[r2SCAN+rVV10] ZnCuTe₂ (I4̄2d): optical dielectric constant (real part, 633 nm) = 0.83, imaginary part of the dielectric function at 633 nm = 0.89
[r²SCAN] GaMg₆Ge₂ (Immm): optical dielectric constant (real part, 633 nm) = 16, imaginary part of the dielectric function at 633 nm = 2.3
[r²SCAN] Zn₆Pd₄Sr (P6̄m2): optical dielectric constant (real part, 633 nm) = -17, imaginary part of the dielectric function at 633 nm = 7.0
[r²SCAN] Ca2Ni4SnSi (P-3m1): optical dielectric constant (real part, 633 nm) = -1.9, imaginary part of the dielectric function at 633 nm = 9.9
[r²SCAN] IrFe (Pm3̄m): optical dielectric constant (real part, 633 nm) = 14, imaginary part of the dielectric function at 633 nm = 48
[r²SCAN] Al₃ScTh₂ (P6₃/mmc): optical dielectric constant (real part, 633 nm) = -8.6, imaginary part of the dielectric function at 633 nm = 30
[r²SCAN] Ga₄Ni₃La (P4/mmm): optical dielectric constant (real part, 633 nm) = -7.1, imaginary part of the dielectric function at 633 nm = 15
[r²SCAN] YScCTe (P-3m1): optical dielectric constant (real part, 633 nm) = 10, imaginary part of the dielectric function at 633 nm = 11
[r²SCAN] ThGaAl (P-6m2): optical dielectric constant (real part, 633 nm) = -3.8, imaginary part of the dielectric function at 633 nm = 24
[r²SCAN] Rh₅Mg₄Y (P4/mmm): optical dielectric constant (real part, 633 nm) = -6.3, imaginary part of the dielectric function at 633 nm = 13
[r²SCAN] Hf2BN (Cmcm): optical dielectric constant (real part, 633 nm) = -4.9, imaginary part of the dielectric function at 633 nm = 17
[r²SCAN] Au₄PdSc₅ (P4/mmm): optical dielectric constant (real part, 633 nm) = -3.6, imaginary part of the dielectric function at 633 nm = 5.0
[r2SCAN+rVV10] Hf₃Te₄ (C2/m): optical dielectric constant (real part, 633 nm) = 6.5, imaginary part of the dielectric function at 633 nm = 6.2
[r²SCAN] PbZn₅La₂ (Cmcm): optical dielectric constant (real part, 633 nm) = 0.80, imaginary part of the dielectric function at 633 nm = 24
[r²SCAN] Au₇La₃Si₄ (C2/m): optical dielectric constant (real part, 633 nm) = -0.49, imaginary part of the dielectric function at 633 nm = 22
[r2SCAN+rVV10] BiY₃Sb₂ (Immm): optical dielectric constant (real part, 633 nm) = 8.8, imaginary part of the dielectric function at 633 nm = 12